Calculations on a nitrogen substitutional on tellurium ($\mathrm{N_{Te}}$) in CoGeTe (No. 61) with r2SCAN with HSE06 band edges yield an unpaired electron number in the q = 0 state of 1.
With r2SCAN with HSE06 band edges, we obtain for a nitrogen interstitial defect ($\mathrm{N_{i}}$) in α-quartz SiO$_{2}$ (No. 154) (remark: further charges may be stable) an unpaired electron number in the q = +3 state of 0.00, an unpaired electron number in the q = +2 state of 1, an unpaired electron number in the q = +1 state of 0.00, an unpaired electron number in the q = 0 state of 1, an unpaired electron number in the q = -1 state of 0.00 and an unpaired electron number in the q = -3 state of 0.00.
Calculations on an iron substitutional on platinum ($\mathrm{Fe_{Pt}}$) in PtBaCl$_{6}$ (No. 15) with r2SCAN+rVV10 with HSE06 band edges yield an unpaired electron number in the q = +1 state of 3 and an unpaired electron number in the q = -1 state of 5.
Calculations on interstitial S in cubic ZnIn2S4 (Fd-3m) with r2SCAN with HSE06 band edges (remark: further charges may be stable) yield an unpaired electron number in the q = +4 state of 0.00, an unpaired electron number in the q = +3 state of 1, an unpaired electron number in the q = +2 state of 0.00 and an unpaired electron number in the q = 0 state of 0.00.
With r2SCAN with HSE06 band edges, we obtain for antisite barium on the hafnium sublattice ($\mathrm{Ba_{Hf}}$) in HfBa$_{3}$F$_{10}$ (No. 63) an unpaired electron number in the q = 0 state of 2, an unpaired electron number in the q = -1 state of 1 and an unpaired electron number in the q = -2 state of 0.00.
With r2SCAN with HSE06 band edges, we obtain for a molybdenum substitutional on niobium ($\mathrm{Mo_{Nb}}$) in Nb$_{2}$BaO$_{6}$ (No. 55) an unpaired electron number in the q = +1 state of 0.00, an unpaired electron number in the q = 0 state of 1 and an unpaired electron number in the q = -1 state of 2.
Calculations on antisite tellurium on the cadmium sublattice ($\mathrm{Te_{Cd}}$) in ZnCdTe$_{2}$ (No. 115) with r2SCAN+rVV10 with HSE06 band edges yield an unpaired electron number in the q = +2 state of 0.00, an unpaired electron number in the q = +1 state of 1, an unpaired electron number in the q = 0 state of 0.00, an unpaired electron number in the q = -1 state of 1 and an unpaired electron number in the q = -2 state of 0.00.
With r2SCAN with HSE06 band edges, we obtain for antisite tantalum on the lithium sublattice ($\mathrm{Ta_{Li}}$) in beta-TaLi$_{3}$O$_{4}$ (No. 15) (Wyckoff position 8f (0.04, 0.1, 0.13)) (remark: further charges may be stable) an unpaired electron number in the q = +4 state of 0.00, an unpaired electron number in the q = +2 state of 0.00, an unpaired electron number in the q = +1 state of 1, an unpaired electron number in the q = 0 state of 0.00, an unpaired electron number in the q = -1 state of 1 and an unpaired electron number in the q = -2 state of 0.00.
Calculations on H vacancy in NH4CsF2 (Pnma) (site 8d at 0.17 0.55 0.44) with r2SCAN with HSE06 band edges yield an unpaired electron number in the q = +1 state of 0.00, an unpaired electron number in the q = 0 state of 1 and an unpaired electron number in the q = -1 state of 0.00.
With r2SCAN with HSE06 band edges, we obtain for interstitial Zr in wurtsalt ZnZrN2 (P3m1) (remark: further charges may be stable) an unpaired electron number in the q = +4 state of 0.00, an unpaired electron number in the q = +3 state of 1, an unpaired electron number in the q = +2 state of 0.00, an unpaired electron number in the q = +1 state of 1, an unpaired electron number in the q = -1 state of 1 and an unpaired electron number in the q = -2 state of 0.00.
Calculations on a lithium substitutional on magnesium ($\mathrm{Li_{Mg}}$) in ilmenite-type MgGeO$_{3}$ (No. 148) with r2SCAN with HSE06 band edges (remark: further charges may be stable) yield an unpaired electron number in the q = 0 state of 1 and an unpaired electron number in the q = -1 state of 0.00.
Calculations on a vacant oxygen site ($\mathrm{Vac_{O}}$) in mullite-type Al$_{4}$Bi$_{2}$O$_{9}$ (Wyckoff site 4g, x = 0.14, y = 0.07, z = 0) with r2SCAN with HSE06 band edges (remark: further charges may be stable) yield an unpaired electron number in the q = +2 state of 0.00, an unpaired electron number in the q = +1 state of 1 and an unpaired electron number in the q = 0 state of 0.00.
Calculations on an arsenic substitutional on tellurium ($\mathrm{As_{Te}}$) in BaTe$_{2}$ (No. 140) with r2SCAN+rVV10 with HSE06 band edges yield an unpaired electron number in the q = 0 state of 1 and an unpaired electron number in the q = -1 state of 0.00.
With r2SCAN with HSE06 band edges, we obtain for the oxygen self-interstitial ($\mathrm{O_{i}}$) in tetragonal scheelite VBiO$_{4}$ (No. 88) an unpaired electron number in the q = +2 state of 2, an unpaired electron number in the q = 0 state of 0.00 and an unpaired electron number in the q = -2 state of 0.00.
With r2SCAN with HSE06 band edges, we obtain for a vacant Be site in Ag2 Be1 Ge1 Se4 (I-4) (remark: further charges may be stable) an unpaired electron number in the q = 0 state of 2, an unpaired electron number in the q = -1 state of 1 and an unpaired electron number in the q = -2 state of 0.00.
Calculations on a vacant strontium site ($\mathrm{Vac_{Sr}}$) in ZrSr$_{2}$O$_{4}$ (No. 55) with r2SCAN with HSE06 band edges yield an unpaired electron number in the q = +4 state of 0.00, an unpaired electron number in the q = +2 state of 0.00, an unpaired electron number in the q = +1 state of 1, an unpaired electron number in the q = 0 state of 0.00, an unpaired electron number in the q = -1 state of 1 and an unpaired electron number in the q = -2 state of 0.00.
Calculations on a magnesium substitutional on copper ($\mathrm{Mg_{Cu}}$) in W$_{2}$CuBiO$_{8}$ (No. 2) with r2SCAN with HSE06 band edges (remark: further charges may be stable) yield an unpaired electron number in the q = +1 state of 0.00 and an unpaired electron number in the q = 0 state of 1.
With r2SCAN with HSE06 band edges, we obtain for a niobium substitutional on silicon ($\mathrm{Nb_{Si}}$) in beta-SiC (remark: further charges may be stable) an unpaired electron number in the q = +1 state of 0.00 and an unpaired electron number in the q = 0 state of 1.
With r2SCAN with HSE06 band edges, we obtain for a vacant beryllium site ($\mathrm{Vac_{Be}}$) in BeHgSe$_{2}$ (No. 33) an unpaired electron number in the q = +2 state of 0.00, an unpaired electron number in the q = 0 state of 0.00, an unpaired electron number in the q = -1 state of 1 and an unpaired electron number in the q = -2 state of 0.00.
Calculations on Br vacancy in LaSbS2Br2 (P21/c) (site 4e at 0.42 0.12 0.37) with r2SCAN+rVV10 with HSE06 band edges (remark: further charges may be stable) yield an unpaired electron number in the q = +1 state of 0.00, an unpaired electron number in the q = 0 state of 1 and an unpaired electron number in the q = -1 state of 0.00.
With r2SCAN with HSE06 band edges, we obtain for La on Ca's site in CaInF5 (C2/c) an unpaired electron number in the q = +1 state of 0.00, an unpaired electron number in the q = 0 state of 1 and an unpaired electron number in the q = -1 state of 0.00.
Calculations on a vacant barium site ($\mathrm{Vac_{Ba}}$) in Ba$_{6}$SrZrB$_{6}$O$_{18}$ (No. 148) with r2SCAN with HSE06 band edges (remark: further charges may be stable) yield an unpaired electron number in the q = 0 state of 0.00, an unpaired electron number in the q = -1 state of 1 and an unpaired electron number in the q = -2 state of 0.00.
With r2SCAN with HSE06 band edges, we obtain for O vacancy in Sr2YSbO6 (P21/c) (site 4e at 0.19 0.02 0.27) (remark: further charges may be stable) an unpaired electron number in the q = +2 state of 0.00, an unpaired electron number in the q = +1 state of 1 and an unpaired electron number in the q = 0 state of 0.00.
Calculations on P vacancy in chalcopyrite CdGeP2 (I-42d) with r2SCAN with HSE06 band edges yield an unpaired electron number in the q = +1 state of 0.00, an unpaired electron number in the q = 0 state of 1 and an unpaired electron number in the q = -1 state of 0.00.
Calculations on a selenium substitutional on chlorine ($\mathrm{Se_{Cl}}$) in tetragonal BiOCl (No. 129) with r2SCAN+rVV10 with HSE06 band edges yield an unpaired electron number in the q = +3 state of 0.00, an unpaired electron number in the q = +2 state of 1, an unpaired electron number in the q = +1 state of 0.00, an unpaired electron number in the q = 0 state of 1 and an unpaired electron number in the q = -1 state of 0.00.
With r2SCAN with HSE06 band edges, we obtain for the oxygen self-interstitial ($\mathrm{O_{i}}$) in Ga$_{2}$Sr$_{3}$O$_{6}$ (No. 139) (remark: further charges may be stable) an unpaired electron number in the q = 0 state of 0.00, an unpaired electron number in the q = -1 state of 1 and an unpaired electron number in the q = -2 state of 0.00.
With r2SCAN with HSE06 band edges, we obtain for a lithium substitutional on magnesium ($\mathrm{Li_{Mg}}$) in ZnMg$_{3}$O$_{4}$ (No. 47) (position 1a, x/a = 0, y/b = 0, z/c = 0) (remark: further charges may be stable) an unpaired electron number in the q = 0 state of 1 and an unpaired electron number in the q = -1 state of 0.00.
Calculations on the magnesium self-interstitial ($\mathrm{Mg_{i}}$) in ilmenite-type SnMgO$_{3}$ (No. 148) with r2SCAN with HSE06 band edges (remark: further charges may be stable) yield an unpaired electron number in the q = +2 state of 0.00 and an unpaired electron number in the q = +1 state of 1.
With r2SCAN with HSE06 band edges, we obtain for the silicon self-interstitial ($\mathrm{Si_{i}}$) in KSi$_{2}$P$_{3}$ (No. 15) (remark: further charges may be stable) an unpaired electron number in the q = +3 state of 1, an unpaired electron number in the q = +2 state of 0.00, an unpaired electron number in the q = +1 state of 1 and an unpaired electron number in the q = 0 state of 2.
Calculations on a potassium substitutional on barium ($\mathrm{K_{Ba}}$) in TaLaBa$_{2}$O$_{6}$ (No. 12) with r2SCAN with HSE06 band edges yield an unpaired electron number in the q = +1 state of 0.00, an unpaired electron number in the q = 0 state of 1 and an unpaired electron number in the q = -1 state of 0.00.
Calculations on a titanium interstitial defect ($\mathrm{Ti_{i}}$) in zinc-blende GaAs (No. 216) with r2SCAN with HSE06 band edges (remark: further charges may be stable) yield an unpaired electron number in the q = +2 state of 2 and an unpaired electron number in the q = +1 state of 3.
With r2SCAN with HSE06 band edges, we obtain for a vacant strontium site ($\mathrm{Vac_{Sr}}$) in Sr$_{3}$BaO$_{4}$ (No. 65) (Wyckoff 4f, x = 0.25, y = 0.25, z = 0.5) (remark: further charges may be stable) an unpaired electron number in the q = -1 state of 1 and an unpaired electron number in the q = -2 state of 0.00.